DFT results

Y<sub>3</sub>In<sub>3</sub>Bi<sub>2</sub>O<sub>14</sub> (C2, No. 5); BLYP (remark: doubtful: it includes the strain energy of another functional's geometry); energy of mixing from Y3BiO7 and In3BiO7 in the Cmcm structure: 6.063 meV/atom